Simulation summary

compound	space group	case	functional	remark	result
LuCuIn	No. 189	(10-10) facet, 12.6 Å film	BEEF-vdW	doubtful	density of states within about 0.2 eV of the Fermi energy 0.603 states/eV per atom
Sc2ZrO	No. 65	-	r²SCAN+D3(BJ)-ATM	-	density of states within about 0.2 eV of the Fermi energy 0.872 states/eV per atom; Fermi velocity averaged over the Fermi surface 3.038 10⁵ m/s
WMoCrC3	No. 156	(11-20) facet, 7.1 Å film	PBEsol	-	density of states within about 0.2 eV of the Fermi energy 0.489 states/eV per atom
V3S2	No. 139	free-standing 2D crystal, 2 layers	HSE06+D3(BJ)	-	density of states within about 0.2 eV of the Fermi energy 0.519 states/eV per atom